Computed values

Q: What does sX-LDA give for ordered Cd0.75Zn0.25Se in I-42m?
A: The calculated energy gap is 1.52 eV.

Q: What does HSE06 hybrid DFT give for AlPdHf4 in I422?
A: The enthalpy of formation is -0.38 eV/atom.

Task: estimate the optB88-vdW result for MoTiSi2C4 in P3m1.
Answer: density of states within about 0.2 eV of the Fermi energy 0.268 states/eV per atom

Q: What does PBEsol+DMFT give for 3R-MoS2 in R3m (at p = 1 GPa)?
A: The largest screened d-shell local moment in the paramagnetic phase is 0.000 μ_B and the largest instantaneous d-electron local moment is 1.726 μ_B.

Task: estimate the SevenNet-0 (machine-learned potential) result for Cd2YSbO6 in R3 (lattice fixed to that of YCd2BiO6).
Answer: lowest zone-centre optic mode frequency (negative when imaginary) 75.36 cm⁻¹

Q: What does GGA-PBEsol give for ZnS in P63mc (at 2.5 GPa)?
A: The calculated energy gap is 2.22 eV.
As measured, ZnS (sphalerite, F-43m) at ambient pressure has a band gap of 3.6 eV (at Γ).

Q: What does WC give for Mg4VPAs6 in Cm?
A: The calculated energy gap is 0.00 eV.

Task: estimate the evGW@r2SCAN result for CaSrNCl in P63mc.
Answer: calculated smallest direct gap 4.063 eV

Q: What does PET-OMAD-S (machine-learned potential) give for AuCaAs in P63mc?
A: The elastic tensor component C44 is 24.87 GPa, the ν_VRH is 0.266, the polycrystalline longitudinal sound velocity is 3.541 km s⁻¹, the S-wave velocity of the polycrystalline material is 1.998 km s⁻¹ and the Θ_D (elastic) is 237.0 K.

Q: What does HSE06 hybrid DFT give for V4Mo2N3 in C2?
A: The volume per atom is 10.7 Å³ per atom.

Q: What does r2SCAN+SOC give for BiCa in P63/mmc (+1.6% equibiaxial strain in (0001)) (remark: doubtful)?
A: The energy relative to the unstrained structure is 4.383 meV atom⁻¹.

Task: estimate the HSE06 hybrid DFT result for B3 AlP (-1.5% equibiaxial strain in (111)).
Answer: calculated smallest direct gap 4.228 eV
Experiment gives unstrained AlP (F-43m) a smallest direct gap of 3.6 eV (298 K).